DFT results

gas-phase dissociative ionization e⁻ + Hf(NMe2)2(OMe) → Hf(NMe2)(OMe)⁺ + NMe2 + 2 e⁻
functional: B2GP-PLYP-D3(BJ)//ωB97X-D3(BJ)
remark: not checked against measurements
0 K thermochemical limit for the reaction: 9.60 eV

gas-phase dissociative electron attachment e⁻ + GeMeBr → GeBr + CH3⁻
functional: PBE0-D3(BJ)//ωB97X-D3(BJ)
remark: not checked against measurements
0 K thermochemical limit for the reaction: 2.70 eV

the gas-phase ion-pair formation e⁻ + FeCpH(CO) → FeCpH⁻ + CO⁺ + e⁻
functional: B2GP-PLYP-D3(BJ)//ωB97X-D3(BJ)
remark: not checked against measurements
0 K thermochemical limit for the reaction: 14.21 eV

gas-phase dissociative ionization e⁻ + MoCl4(NMe2) → MoCl3(NMe2)⁺ + Cl + 2 e⁻
functional: r2SCAN-D4//ωB97X-D3(BJ)
remark: not checked against measurements
0 K thermochemical limit for the reaction: 9.83 eV